Simulation summary

crystal, system, theory, remark, "E_TS − E(site⁰) − E(H2, gas) [eV]", energy of the final state with respect to the neutral site plus free H2 [eV]
an O vacancy near the interface of Al2SiO5 on GaN(0001), "0.8 Å into the amorphous Al2SiO5 from interface 1, the Ga face, (0001), of GaN against Al2SiO5, total charge 0, reaction: the O vacancy + H2 → 2 H on its cations", RPBE, one path at one site in one model; not checked against measurements, 1.77, 0.56